Simulation summary

## unsupported 8-cation-layer (101) slab cleaved from ferroelectric o-HfO2 (Pca21), c-axis polarization, 5 H2O added to each side of the slab, in-plane cell area 36 Å²
r²SCAN+rVV10 results
remark: not checked against measurements; it may have no barrier to the lower form; only metastable
bulk-referenced out-of-plane strain between cation planes 1 and 2 (labeled from the face with positive bound polarization charge): -7.1 %
bulk-referenced out-of-plane strain between cation planes 2 and 3 (labeled from the face with positive bound polarization charge): 1.8 %
bulk-referenced out-of-plane strain between cation planes 3 and 4 (labeled from the face with positive bound polarization charge): 1.9 %
bulk-referenced out-of-plane strain between cation planes 4 and 5 (labeled from the face with positive bound polarization charge): 0.9 %
bulk-referenced out-of-plane strain between cation planes 5 and 6 (labeled from the face with positive bound polarization charge): 1.5 %
bulk-referenced out-of-plane strain between cation planes 6 and 7 (labeled from the face with positive bound polarization charge): 0.5 %

## free-standing Hf0.5Zr0.5O2 slab (parent phase: monoclinic P21/c, orientation: (-101), cation layers: 8), alternating Hf and Zr planes, -3% biaxial strain, clean surfaces
r²SCAN+rVV10 results
remark: this method missed its lab check
percentage change from bulk in the separation of cation layers 1 and 2 (labelled from the surface inwards, mean of upper and lower faces): -7.0 %
percentage change from bulk in the separation of cation layers 2 and 3 (labelled from the surface inwards, mean of upper and lower faces): 0.9 %
percentage change from bulk in the separation of cation layers 3 and 4 (labelled from the surface inwards, mean of upper and lower faces): 1.1 %
percentage change from bulk in the separation of cation layers 4 and 5 (labelled from the surface inwards, mean of upper and lower faces): -0.7 %

## free-standing (110) slab of tetragonal (P42/nmc) ZrO2 with 6 cation layers, top and bottom surfaces each with 3 H2O added per 26 Å², Miller indices of the 3.6 × 3.6 × 5.2 Å cell
r²SCAN+rVV10 results
remark: not checked against measurements
percentage change from bulk in the separation of cation layers 1 and 2 (labelled from the surface inwards, mean of upper and lower faces): 0.0 %
percentage change from bulk in the separation of cation layers 2 and 3 (labelled from the surface inwards, mean of upper and lower faces): -0.2 %
percentage change from bulk in the separation of cation layers 3 and 4 (labelled from the surface inwards, mean of upper and lower faces): 0.2 %